Simulation summary

tetragonal TiZr<sub>2</sub>SiO<sub>8</sub> (space group No. 82) by DFT (LDA) → directional harmonic mean hole mass ⟨1/m<sub>h</sub>*⟩⁻¹ 2.250 m₀
tetragonal MgCu<sub>2</sub>SnTe<sub>4</sub> (space group No. 82) by DFT-PBEsol → lattice constant a 6.161 Å, unit-cell edge length c 12.32 Å, ρ 5.542 g/cm^3, mean NN distance 2.609 Å, shortest bond length from Sn to its first coordination sphere 2.809 Å, distance from tin to the furthest atom in its first coordination sphere 2.809 Å